{"compound": "clean (0001) facet of Ru", "system": "reaction [C5H14NSi]* + HfCp2Cl2 → Cl* + [C5H14NSi]Hf(C5H5)2Cl* (HfCp2Cl2 = dichlorobis(cyclopentadienyl)hafnium) at a full inhibitor layer of (dimethylamino)trimethylsilane (bound by SiMe3(NMe2) → SiC5H14N* + ½ H2; 1.9 per nm²), surface cell area 1.57 nm²", "method": "r²SCAN+rVV10", "remark": "an unconfirmed saddle", "atoms-in-molecules (AIM) charge of the reacting Ru atom at the transition state [e]": -0.06, "atoms-in-molecules (AIM) charge of the reacting N atom at the transition state [e]": -1.44, "atoms-in-molecules (AIM) charge of the reacting Hf atom at the transition state [e]": 2.24, "atoms-in-molecules (AIM) charge of the reacting Cl atom at the transition state [e]": -0.69}